Simulation summary

compound	space group	method	DOS(E_F) [per eV per atom]
La₆Sb₃AsSe₂	C2/m	r²SCAN+rVV10	0.35
La₄SiAsSe₂	P2/m	r²SCAN+rVV10	0.27
Nb₂Se	P4/nmm	r²SCAN+rVV10	0.61
Au₃Pt₂Pd₂	C2/m	r2SCAN	0.67
Rh₄Ni₄Co	I4/mmm	r2SCAN	1.04
Pd₄Ni₃Co	C2/m	r2SCAN	1.05
Pt₃Sr	R-3m	r2SCAN	0.54
Sn₆InRu₄	I-42m	r2SCAN	0.56
In₅Rh₃La₂	Cmc2₁	r2SCAN	0.56
Zn₂AuMg₄Ba	R-3m	r2SCAN	0.44
SnPd₄Sc	C2/m	r2SCAN	0.44
Y5Ag	P4/mmm	r2SCAN	0.97
MoLu₆Sb₂	P-62m	r²SCAN+rVV10	0.26
MnHf₄Sb₂	I4/mcm	r2SCAN	0.54
LaAuInGa2	Imm2	r2SCAN	0.26
La2PdZn4Ge3	P-4m2	r2SCAN	0.37
InZr₆Sc	P4/mmm	r2SCAN	1.05
Ga₃RhCa	I4mm	r2SCAN	0.51
NaLi3Rh2O6	C2/m	r2SCAN	0.30
PtPd₄Ba	Cmmm	r2SCAN	0.84
Ag₂RuLa₃	Immm	r2SCAN	0.72
Ag₆CaO₈	Fm-3m	r2SCAN	0.50
La4AgAl3	P4/mmm	r2SCAN	0.55
ScCuKSe₃	P2₁/m	r²SCAN+rVV10	0.45